[LDA] Y4O (space group Pm-3m, no. 221), neutral yttrium vacancy (V_Y) (14-fold site), 35-atom cell: density of states within about 0.4 eV of the Fermi level = 1.121 states/eV per atom
[r²SCAN] MnPd9Au2 (space group P4/mmm), Ag substituting for Au, 1 in 4: density of states within about 0.4 eV of the Fermi level = 0.902 states/eV per atom, spin polarisation near the Fermi level = -9.57 %, largest spin moment on one atom = 4.266 μB
[PBEsol] WC-type MoN (space group P-6m2, no. 187): density of states within about 0.4 eV of the Fermi level = 0.549 states/eV per atom
[r2SCAN+D3(BJ)] ordered W0.4Mo0.6S2 (space group Cm, no. 8), isolated sheet, 2 layers (remark: doubtful): electron affinity = 4.30 eV
[PBEsol] CrSbSe (space group P213, no. 198): hole mass (harmonic mean over directions) = 0.422 m_e, shear modulus (Hill average) = 47.96 GPa, Young's modulus (Hill average) = 121.3 GPa, elastic constant C11 = 166.0 GPa, elastic constant C12 = 45.82 GPa, elastic constant C44 = 41.23 GPa
[HSE06] Li2O (space group Pnma, no. 62), (010) facet, 9.3 Å film: electron affinity = 0.91 eV
[PBEsol] CoSe2, thin film exposing the (001) face, about 10 Å thick, with S for the outermost Se: work function = 5.18 eV
[PBEsol+U] U3ReO12 (space group Im-3m, no. 229): largest spin moment on one atom = 0.380 μB
[PBEsol] Cs2ThH2S4 (space group P-1, no. 2), bromine dopant on a sulfur site (Br_S) (next to 2 Th), 1 in 16: calculated gap between filled and empty levels = 0.000 eV
[r²SCAN] Sc4Rh2Ga (space group R-3m, no. 166), (0001) facet, 14.5 Å film: density of states within about 0.2 eV of the Fermi level = 0.549 states/eV per atom
[PBEsol] ordered CdSe0.5Te0.5 (space group Pmm2, no. 25), chlorine dopant on a selenium site (Cl_Se) (site 2 of 3), 1 in 6: calculated widest gap near the Fermi level = 0.299 eV, calculated gap between filled and empty levels = 0.000 eV
[PBEsol+DMFT] RhCu2Al3 (space group P4/mmm, no. 123): largest lasting moment of a d shell in the paramagnet = 0.069 μB, largest instantaneous moment of a d shell = 1.082 μB